{"formula": "Ti4AgZn", "sg": "P4/mmm", "xc": "PBEsol", "resistivity–mean free path product in the basal plane [10⁻¹⁶ Ω m²]": 17.60, "(ρλ)_c [10⁻¹⁶ Ω m²]": 19.18, "VRH Poisson's ratio": 0.311, "longitudinal wave speed cL in a polycrystal [km s⁻¹]": 5.606, "S-wave velocity of the polycrystalline material [km s⁻¹]": 2.935, "θD^el [K]": 386.7}
{"formula": "Pt2GaSi", "sg": "P4/mmm", "xc": "r²SCAN", "resistivity–mean free path product in the basal plane [10⁻¹⁶ Ω m²]": 9.603, "(ρλ)_c [10⁻¹⁶ Ω m²]": 11.92}
{"formula": "MoAs", "sg": "P-6m2", "case": "-3% uniaxial strain along [0001], other dimensions held", "xc": "optB86b-vdW", "resistivity–mean free path product in the basal plane [10⁻¹⁶ Ω m²]": 13.42, "(ρλ)_c [10⁻¹⁶ Ω m²]": 9.956, "E(ε) − E(0) [meV atom⁻¹]": 19.52, "uniaxial stress σ (positive in tension) [GPa]": -13.15}
{"formula": "ZrNbP2", "sg": "R3m, No. 160", "xc": "r²SCAN", "resistivity–mean free path product in the basal plane [10⁻¹⁶ Ω m²]": 14.24, "(ρλ)_c [10⁻¹⁶ Ω m²]": 11.23}
{"formula": "TiGa2Al", "sg": "I-4m2", "case": "on the lattice of ZrGa2Al", "xc": "PBEsol", "resistivity–mean free path product in the basal plane [10⁻¹⁶ Ω m²]": 14.66, "(ρλ)_c [10⁻¹⁶ Ω m²]": 17.06}
{"formula": "TiPd", "sg": "P4/nmm, No. 129", "case": "at the lattice parameters of TiAg", "xc": "PBEsol", "resistivity–mean free path product in the basal plane [10⁻¹⁶ Ω m²]": 10.84, "(ρλ)_c [10⁻¹⁶ Ω m²]": 10.81}
{"formula": "Hf2Sn", "sg": "I4/mmm, No. 139", "xc": "N12", "resistivity–mean free path product in the basal plane [10⁻¹⁶ Ω m²]": 37.96, "(ρλ)_c [10⁻¹⁶ Ω m²]": 18.03}
{"formula": "CuAu2Zn", "sg": "P4mm, No. 99", "xc": "r²SCAN", "resistivity–mean free path product in the basal plane [10⁻¹⁶ Ω m²]": 8.720, "(ρλ)_c [10⁻¹⁶ Ω m²]": 9.876}
{"formula": "rock-salt zirconium(III) nitride", "sg": "Fm-3m, No. 225", "case": "(111) plane strained biaxially by +3%, remaining dimensions unchanged", "xc": "r²SCAN+D3(BJ)", "resistivity–mean free path product in the basal plane [10⁻¹⁶ Ω m²]": 6.966, "(ρλ)_c [10⁻¹⁶ Ω m²]": 7.029, "E(ε) − E(0) [meV atom⁻¹]": 38.56, "mean in-plane stress (negative in compression) [GPa]": 16.25}
{"formula": "α-zirconium", "xc": "r²SCAN", "resistivity–mean free path product in the basal plane [10⁻¹⁶ Ω m²]": 16.89, "(ρλ)_c [10⁻¹⁶ Ω m²]": 11.67}
{"formula": "SrAu2GaSn", "sg": "I-4m2, No. 119", "xc": "PBEsol", "resistivity–mean free path product in the basal plane [10⁻¹⁶ Ω m²]": 10.53, "(ρλ)_c [10⁻¹⁶ Ω m²]": 20.67, "VRH Poisson's ratio": 0.373, "longitudinal wave speed cL in a polycrystal [km s⁻¹]": 3.212, "S-wave velocity of the polycrystalline material [km s⁻¹]": 1.447, "θD^el [K]": 170.9}
{"formula": "HfVW", "sg": "P4/nmm, No. 129", "xc": "PBEsol", "resistivity–mean free path product in the basal plane [10⁻¹⁶ Ω m²]": 5.926, "(ρλ)_c [10⁻¹⁶ Ω m²]": 14.20, "VRH Poisson's ratio": 0.388, "longitudinal wave speed cL in a polycrystal [km s⁻¹]": 4.033, "S-wave velocity of the polycrystalline material [km s⁻¹]": 1.724, "θD^el [K]": 227.8}